DFT results

1. ScAgC2 in P4/nmm, tetragonal: LDA DOS near E_F (about ±0.2 eV) 0.216 states/eV per atom
2. In2AlN2As in Pm: PET-OMat-S (machine-learned potential) frequency of the lowest Γ-point optical mode (negative values denote imaginary frequencies) 40.73 cm-1
3. Sb3B5N8 in P3m1, trigonal: LDA DOS near E_F (about ±0.4 eV) 0.094 states/eV per atom
4. ordered Zn0.5Cd0.5In2Se4 in C2, monoclinic, +0.5% uniaxial strain along [001]: r2SCAN length of lattice vector a 8.250 Å, lattice parameter b 11.65 Å, unit-cell edge length c 8.297 Å, density 5.284 g/cc, mean NN distance 2.564 Å, smallest first-neighbour distance of selenium 2.489 Å
5. WGeSi in I4mm, tetragonal: PBE frequency of the lowest Γ-point optical mode (negative values denote imaginary frequencies) 172.2 cm-1
6. MnFePtPd in Pmmm, orthorhombic: PBEsol d_max from Fe to its first coordination shell 2.714 Å
7. Co3Ni4Ag in P2/m: EAM (force field) Voigt–Reuss–Hill shear modulus 54.07 GPa, Young's modulus (Voigt–Reuss–Hill average) 144.5 GPa, polycrystalline Poisson's ratio ν (Hill average) 0.336, polycrystalline P-wave velocity 4.925 km s⁻¹, aggregate shear-wave velocity V_S 2.445 km s⁻¹, θ_D from the mean sound velocity 357.6 K
8. RuNbCN in P-6m2, hexagonal: r2SCAN (remark: doubtful: it includes the strain energy of another functional's geometry) formation enthalpy -0.15 eV per atom
9. LuAuSn in F-43m: PBEsol polycrystalline Poisson's ratio ν (Hill average) 0.290, polycrystalline P-wave velocity 3.711 km s⁻¹, aggregate shear-wave velocity V_S 2.018 km s⁻¹, θ_D from the mean sound velocity 234.0 K
10. AlLuTa2O8 in P2: MACE-MPA-0 (machine-learned potential) average volume per atom 11.6 Å3/atom
11. ordered Hf0.5Zr0.25Ti0.25O2 in Cmmm, orthorhombic, +2.4% biaxial strain in the (010) plane, other dimensions held: PBEsol (remark: without LO-TO splitting) highest phonon wavenumber at q = 0 (without LO–TO splitting) 747 cm-1
12. ordered Hf0.5Ti0.5O2 in I-4m2, tetragonal, at 5 GPa: CHGNet 0.3.0 (machine-learned potential) average volume per atom 12.6 Å3/atom
13. Ag2NiSn in Pmm2, orthorhombic: r2SCAN calculated band gap 0.00 eV
14. ZrGeO4 in P-4m2, tetragonal: SevenNet-0 (machine-learned potential) frequency of the lowest Γ-point optical mode (negative values denote imaginary frequencies) -140.2 cm-1
15. AuTe2I in Pmma, orthorhombic, +2.4% biaxial strain in the (001) plane, other dimensions held: PBE (remark: doubtful) DOS near E_F (about ±0.2 eV) 0.160 states/eV per atom
16. Li6CuZn in P-6m2, hexagonal: r²SCAN+D3(BJ) DOS near E_F (about ±0.2 eV) 0.373 states/eV per atom
17. ordered Ge0.75Si0.25O2 in Immm, orthorhombic, -1.2% uniaxial strain along [100]: PET-OMat-S+D3(BJ) (machine-learned potential) average volume per atom 9.1 Å3/atom
18. LiScO2 in P-6m2, hexagonal: PBE Voigt–Reuss–Hill shear modulus 57.95 GPa, Young's modulus (Voigt–Reuss–Hill average) 151.3 GPa, polycrystalline Poisson's ratio ν (Hill average) 0.305, polycrystalline P-wave velocity 8.309 km s⁻¹, aggregate shear-wave velocity V_S 4.398 km s⁻¹
19. Ni5CuSb2 in Amm2, orthorhombic: PBE formation enthalpy -0.10 eV per atom
20. TaMo3S5Se3 in P3m1, trigonal, +3% biaxial strain in the (0001) plane, other dimensions held: rev-vdW-DF2 magnetization M 0.03 μB per atom
21. ordered CrW0.5Mo0.5N2 in P3m1, trigonal, P3m1 order with 9% unlike pairs: PBE average volume per atom 9.2 Å3/atom
22. Ge3Si5 in Pmm2, +4.5% biaxial strain in the (001) plane, other dimensions held: GFN1-xTB (tight binding) strain energy per atom 42.68 meV per atom, mean in-plane stress σ_∥ (positive = tensile) 5.696 GPa
23. AlVC2 in R3m, rhombohedral: PBEsol conduction-band effective mass 0.67 mₑ
24. ordered Zr0.5Ti0.5CrN2 in P2/m, monoclinic: PBEsol formation enthalpy -1.24 eV per atom